DFT results

Calculations on RhNiAl2 (110) (#225) (12.4 Å thick film) with DFT-r2SCAN yield an avg. NN distance r_NN of 2.487 Å, a film thickness (nucleus to nucleus) of 10.54 Å and a shortest nearest-neighbor distance of 2.416 Å.